- AsC₂Ti₃ (P6₃/mmc), neutral As self-interstitial, 48-atom cell, μi = μi(pure element): DFT (r2SCAN) ΔEf 5.3 eV
- NbO₈Ti₃ (C2/m), neutral vacant O site (site 2 of 3), 36-atom cell, μi = μi(pure element): MACE-MPA-0 (machine-learned potential) ΔEf 5.1 eV